Computed values

Ni2Al3Si (No. 160) by r²SCAN => ΔEf -0.48 eV per atom
Pd2AgCd (No. 139) by GGA-PBEsol => 300 K nanowire resistivity for a square cross section 8 nm on a side 15.5 μΩ cm
MnAlNbO5 (No. 2), (100)-oriented surface by r²SCAN+U => IP 6.40 eV
MgTaV2O6 (P1) by r²SCAN+U (remark: the magnetic order is undecided) => maximum magnetic moment on an individual atom 1.96 μ_B, magnetization 0.00 T
Na2In2Sb7As (No. 11), temperature: 600, bands: hse06, carriers: electrons, doping: 19 by strained cells' levels (r²SCAN, without spin-orbit coupling) => conduction-band deformation potential 3.1 eV
CaSiN2 (Pna21) by MPB, on r²SCAN with the gap of HSE06 => lower wavelength bound of a waveguide's anomalous-dispersion regime 611 nm
KNbS2 (No. 194) by G0W0 from r²SCAN => electron Fermi-surface complexity factor from one-shot GW 8.3, G0W0 electron effective mass along the lightest direction 0.58 m_e, G₀W₀ conduction-band effective mass in the heavy-mass direction 1.17 m_e, assured G₀W₀ conduction-band complexity factor 8, assured conduction-band density of states effective mass in the G0W0 approximation 3.29 m_e
Tb3Au5Zn6 (Immm) by r²SCAN => cell volume per atom 18.6 A^3/atom
TiTa3S8 (P-3m1) by vdW-DF-cx => ΔEf -1.19 eV per atom
BaCdSi (P4/nmm) by r²SCAN+rVV10 => net spin moment 0.00 μ_B/atom
CuNiO2 (Cmmm), carriers: holes by HSE06 (remark: without spin-orbit coupling) => HSE06 hole effective mass along the lightest direction 0.46 m_e, largest principal hole effective mass (HSE06) 2.17 m_e, hole density-of-states effective mass (HSE06) 1.77 m_e, assured m*_DOS,h (HSE06) 1.15 m_e, valence band complexity factor Nv*K* from HSE06 2.8, assured HSE06 complexity factor for holes 1.5
La2SnO5 (Pnma) by HSE06 => calculated VBM–CBM gap 4.56 eV
Cd4SiAs4 (P21), temperature: 300 by Boltzmann equation in PET-MAD, on a structure that the potential relaxed and DFT didn't => relative coherence contribution to the lattice thermal conductivity at 300 K (BTE, machine-learned potential) 80.61 %, MLIP-BTE ratio of four-phonon to total scattering for heat-conducting modes at T = 300 K 19.7 %, phonon mean-free-path at a normalised accumulated thermal conductivity of 0.5 at 300 K (Peierls–Boltzmann equation, ML interatomic potential) 1.9 nm, lattice thermal conductivity κa at 300 K (Boltzmann transport, ML potential) 0.30 W/m·K, κL along b at 300 K (BTE, MLIP) 0.24 W/m·K, c-axis lattice thermal conductivity at 300 K from the Boltzmann transport equation with a machine-learned potential 0.29 W/m·K
Bi6TaO12 (No. 148) by r²SCAN+rVV10 => shear modulus μ 29 GPa, modulus of elasticity in tension 78 GPa
ScGeSe (No. 129), spin-orbit: if heavy by phonons alone in r²SCAN, at 300 K => intrinsic (phonon-limited) resistivity ρe-ph at T = 300 K (r²SCAN plus SOC correction, if any) 24.46 μΩ cm, electron MFP at 300 K (r²SCAN, incl. SOC correction if any) 6.7 nm
HfTa8MoGa2 (No. 66), (150)-oriented surface by r²SCAN => surface energy per unit area 2.52 J m-2